Ru2SnPb3 in Fmm2, #42
functional: PBEsol
formation energy: 0.15 eV atom⁻¹

Cs4SrCaMg2Bi4 in I-42m, #121
functional: PBEsol+D3
remark: doubtful: it includes the strain energy of another functional's geometry
formation energy: -0.74 eV atom⁻¹

Fe12Ir2AlSn in P2/m
functional: PBEsol
formation energy: -0.02 eV atom⁻¹

Fr4OCl2 in I4/mmm, #139
functional: r2SCAN+D4
formation energy: -1.67 eV atom⁻¹

MgRu2Sn2 in P4/mbm, #127
functional: r2SCAN+SOC
remark: doubtful: it includes the strain energy of another functional's geometry
formation energy: -0.14 eV atom⁻¹

FeCuO3 in R-3, #148
functional: MS-PBEl
remark: not the ground state; doubtful: it includes the strain energy of another functional's geometry
formation energy: -0.89 eV atom⁻¹

MgZn2Cd3S2Se4 in Cm, #8
functional: LDA
remark: doubtful: it includes the strain energy of another functional's geometry
formation energy: -0.74 eV atom⁻¹

V3TeSe5 in Cm
functional: rMS-RPBEl
remark: doubtful: it includes the strain energy of another functional's geometry
formation energy: -0.58 eV atom⁻¹